DFT results

polar orthorhombic (Pca21) HfO2 with Mg on 3.12% of the cation sites and compensating vacancies on 1.56% of the O sites, (001) film at +3% biaxial strain, one quasi-random Hf31MgO63 cell, single domain, axis 1 the long one and 3 along the polarization as counted from fluorite by GGA-PBEsol (remark: not checked against measurements) → elastic stiffness coefficient c11 (Voigt notation) 149 GPa, elastic stiffness coefficient c22 (Voigt notation) 329 GPa, elastic stiffness coefficient c33 (Voigt notation) 327 GPa, elastic stiffness coefficient c23 (Voigt notation) 93 GPa, elastic stiffness coefficient c13 (Voigt notation) 40 GPa, elastic stiffness coefficient c12 (Voigt notation) 25 GPa
In-Ga-Zn oxide (amorphous, 2:2:1 metal atomic ratio), O atom (bonded to 1 In and 2 Ga; 2.70 Å from the defect) at interstitial H (charge -1; as a hydroxyl; nearest metals Ga at 2.3 Å, In at 2.6 Å, In at 2.7 Å, Ga at 2.7 Å and In at 2.9 Å) by r²SCAN (remark: not checked against measurements; a learned potential made the glass; the structure isn't a minimum in HSE06; metals trap two of the electrons, and in HSE06 such forms are almost never as stable as charge +1; without the cell's charged background, about 0.2 eV higher per unit of positive charge; with the core hole its sign may differ) → initial-state O 1s core-level binding energy shift relative to the O average in the defect-free film 0.07 eV, O 1s binding energy shift without final-state effects, relative to the same atom in the absence of the defect 0.08 eV
chlorine incorporated in place of oxygen in an amorphous Ga-Zn-O network (Ga-to-Zn ratio of 1 to 2), at an O site originally bonded to Zn at 1.90 Å, Zn at 1.92 Å, Zn at 1.95 Å, Zn at 2.04 Å by HSE06 (relaxed in HSE06) (remark: a learned potential made the glass; not checked against measurements; one site in one model; includes a lasting rearrangement of the glass) → reaction energy for filling the oxygen vacancy with ½Cl2 (charge state 0 → +1, Fermi level at the CBM, negative if favorable) -1.41 eV, reaction energy for filling the oxygen vacancy with ½Cl2 (charge state +2 → +1, Fermi level at the CBM, negative if favorable) -2.23 eV
Si(100)-(2×1), with one H on each dimer atom versus amorphous SiO2 with 4.1 OH per nm², initial uptake of HfI4 with no inhibitor, precursor at 10 Pa by transition-state theory on optB88-vdW//r²SCAN+rVV10 (no better than guessing on published processes) (remark: r2SCAN+rVV10 missed its lab check on sticking probabilities; first steps on ideal surfaces, not a film's selectivity; one patch of a glass that a learned potential made; the limits are for a further step that takes 1 s or no time; the reference surface relaxed to a lower form; the slab has a lower form; this approach missed its lab check on selectivity) → lower-limit uptake-rate ratio of hydrogen-passivated silicon to SiO2 at 150 °C (log10 scale) -18.8, lower-limit uptake-rate ratio of hydrogen-passivated silicon to SiO2 at 250 °C (log10 scale) -16.3, lower-limit uptake-rate ratio of hydrogen-passivated silicon to SiO2 at 350 °C (log10 scale) -14.5, upper limit of the log10 uptake rate ratio, H-terminated Si vs. SiO2, at 150 °C -10.9, upper limit of the log10 uptake rate ratio, H-terminated Si vs. SiO2, at 250 °C -9.9, upper limit of the log10 uptake rate ratio, H-terminated Si vs. SiO2, at 350 °C -9.1
a-InZnO (In:Zn = 2:1), O atom (bonded to 3 In and 1 Zn at 1.95 to 2.55 Å), defect-free, quenched sample 2 by LAK on r²SCAN geometries (remark: such values missed their lab check; a learned potential made the glass) → NQCC C_Q for ¹⁷O 2.38 MHz
aq. reaction producing Ge(OH)2(ONH2)(SiH3) + SiH4 from NH2OH + Ge(OH)2(SiH3)2, undissociated molecules at 1 mol/L in pure water, no explicit solvent by ωB97M-V/SMD//B3LYP-D4 (remark: checked against only a few measurements) → reaction free energy at 25 °C -34.9 kJ/mol, change in electronic energy on reaction -29.3 kJ/mol
unsupported 8-cation-layer (011) slab cleaved from ferroelectric o-Hf0.5Zr0.5O2 (Pca21), polar axis c, Hf and Zr in alternate planes, with 1 × (O replaced by N on the positive face and O replaced by F on the negative face) per 37 Å² cell by r²SCAN+rVV10 (remark: not checked against measurements) → average Bader charge per cation in cation layer 7 from the P+ surface 2.69 e, average Bader charge per cation in cation layer 8 from the P+ surface 2.62 e
Mg at the Σ11 STGB (boundary plane (113), tilt axis [1-10]) in fcc Ir, substituting for Ir, 1.17 solute atoms per nm² by LAK + Landauer transport (remark: the same calculation in r2SCAN missed its lab check on pure metals' clean boundaries; may not be converged) → RA_doped − RA_clean 0.097 fΩ m², area-normalized resistance 0.396 fΩ m², ⟨R⟩, average electron reflection probability 44.2 %, Landauer G/A 1.117 ×10¹⁵ S/m²
reaction 1/2 [RuF5]2(g) + 5/3 SiH3CH3(g) → Ru(s) + 5/3 SiF3CH3(g) + 5/2 H2(g) by RPBE//rev-vdW-DF2 (remark: this method missed its lab check, putting depositions too far uphill) → E_elec(products) − E_elec(reactants) -9.70 eV, free energy of reaction, ΔGr, at 200 °C and a partial pressure of 1 bar for each gas -10.84 eV, free energy of reaction, ΔGr, at 300 °C and a partial pressure of 1 bar for each gas -11.06 eV, free energy of reaction, ΔGr, at 400 °C and a partial pressure of 1 bar for each gas -11.28 eV
one Mg adatom on unsupported graphene with a hexagonal hexavacancy, one whole carbon ring taken out, where it lands by r²SCAN+rVV10 (remark: this method missed its lab check) → d⊥ from the sheet mid-plane 0.00 angstrom
monoclinic (P21/c) ZrO2 with Ga on 6.25% and Sc on 6.25% of cation sites and compensating vacancies on 3.12% of O sites, stress-free, one quasi-random Zr28Ga2Sc2O62 cell by HSE → average low-frequency dielectric constant at constant strain 19.4, minimum principal static dielectric constant (clamped, constant strain) 17.0, intermediate principal value of the clamped static dielectric tensor 20.0, highest principal component of the static clamped-strain permittivity 21.2
individual Ir atom on a free-standing 1H-MoSe2 membrane with a defect cut from its upper face by removing one Mo and three Se atoms bonded to it by HSE06+rVV10 on r²SCAN+rVV10 geometries (remark: the same calculation in r2SCAN+rVV10 missed its lab check) → binding energy at the most stable site, relative to the free atom (positive = bound) 7.55 eV, lowest-energy-site energy with respect to an adatom on the pristine monolayer -4.75 eV
cubic diamond (carbon), fluorine at a substitutional site (F_C), net spin 0 μB at charge +1 and 1 μB at charge 0 by DD-r²SCAN (remark: such values missed their lab check) → full width at half maximum of the emission band at 0 K for electron capture at charge +1 0.41 eV, emission FWHM at 0 K for hole capture in charge state 0 0.14 eV
the aqueous cleavage of the Si-H bond of SiH(SiH3)2-H (a cluster model of silicon) by water (helped by F⁻), 3 further explicit waters, etchant at 1 mol/L, associative path by ωB97M-V/C-PCM//B3LYP-D4 (remark: this method missed its lab check) → Gibbs free energy of the reactant complex relative to the separated reactants at 25 °C 34.6 kJ/mol, first transition-state Gibbs energy referenced to infinitely separated reactants (silicon–oxygen bond formation and 2 hydrogen transfers, 25 °C) 92.1 kJ/mol, Gibbs free energy of the intermediate (adduct) relative to the separated reactants at 25 °C 87.4 kJ/mol, ΔG(TS2) vs. separated reactants (Si-H breaks, 2 H transfers, 25 °C) 112.6 kJ/mol, ΔG of the product complex vs. separated reactants (25 °C) -23.9 kJ/mol
C-doped Si3Ge (P-4m2, 0.694% of Si sites substituted, 2.5×10²⁰ cm⁻³), ordered alloy, periodic array of neutral dopants, site beside 4 Si, at the undoped r2SCAN lattice, site symmetry -42m, no spin-orbit coupling by LAK on r²SCAN geometries (remark: not checked against measurements; another form is close in energy, and other methods may prefer it) → ratio of free-carrier concentration in the host bands to dopant concentration 0.00
glassy InGaZnO4, In atom (bonded to 6 O; 3.56 Å from the defect) at an O vacancy (charge 0; the missing O was bonded to 1 In, 1 Ga and 2 Zn; nearest metals In at 1.7 Å, Ga at 1.7 Å, Zn at 2.4 Å, Zn at 2.8 Å and In at 3.6 Å) by r²SCAN (remark: such values missed their lab check, which had only other elements; a learned potential made the glass) → ¹¹⁵In NQCC (C_Q) -138 MHz, asymmetry parameter η of the electric field gradient tensor 0.74